First-principles data

- trigonal GaAl5P4As2 (P3m1), neutral missing P atom (v_P) (site 4 of 4), cell size N_atoms = 36: BEEF-vdW (remark: doubtful) total magnetic moment per cell 1 μ_B
- orthorhombic Rb2Ag2HfS4 (C222), Sr substituting for Rb (Sr_Rb), 1 in every 8 substituted: r²SCAN (remark: doubtful) total magnetic moment per cell 0.244 μ_B, largest local magnetic moment (spin contribution) 0.024 μ_B
- TiCu3O4 (P2/m), neutral Cu vacancy (site 3 of 3), 32-atom cell: HSE total magnetic moment per cell 3 μ_B, largest local magnetic moment (spin contribution) 0.767 μ_B
- orthorhombic LuAlO3 (Imma), neutral missing Lu atom (v_Lu), cell size N_atoms = 40: r²SCAN total magnetic moment per cell 3 μ_B, largest local magnetic moment (spin contribution) 0.711 μ_B
- monoclinic SO3 (P21/c), Ni substituting for S (Ni_S), 1 in every 8 substituted: rVV10 total magnetic moment per cell 2 μ_B, largest local magnetic moment (spin contribution) 0.664 μ_B
- orthorhombic Sr3MnN3 (Cmcm), neutral missing Sr atom (v_Sr) (site 2 of 2), cell size N_atoms = 28: r2SCAN+rVV10 total magnetic moment per cell 0.001 μ_B, largest local magnetic moment (spin contribution) 1.430 μ_B
- rhombohedral Na2LiScCl6 (R3), Sr substituting for Na (Sr_Na) (site 2 of 2), 1 in every 6 substituted: r²SCAN total magnetic moment per cell 1 μ_B, largest local magnetic moment (spin contribution) 0.375 μ_B
- rhombohedral BiAlO3 (R3c), Nb substituting for Bi (Nb_Bi), 1 in every 8 substituted: GGA-PBEsol total magnetic moment per cell 2 μ_B, largest local magnetic moment (spin contribution) 1.026 μ_B
- wurtz-stannite Ag2CdSiS4, Ga substituting for Cd (Ga_Cd), 1 in every 4 substituted: LDA (remark: doubtful) total magnetic moment per cell 0.360 μ_B, largest local magnetic moment (spin contribution) 0.084 μ_B
- triclinic BGe5N8 (P1), closely spaced impurity pair: r2SCAN+D3(BJ)-ATM (remark: doubtful) total magnetic moment per cell 0.500 μ_B, largest local magnetic moment (spin contribution) 0.586 μ_B
- hexagonal V2SiN2S2 (P-6m2), neutral antisite Si on the S sublattice (Si_S), cell size N_atoms = 28: mBJ (remark: doubtful: the moment doesn't fit the electron count, so bands are partly filled on this k-mesh) total magnetic moment per cell 0.875 μ_B, largest local magnetic moment (spin contribution) 0.247 μ_B
- hexagonal Co3GaGe2 (P6/mmm), neutral missing Ge atom (v_Ge), cell size N_atoms = 36: r²SCAN (remark: doubtful) total magnetic moment per cell 8.798 μ_B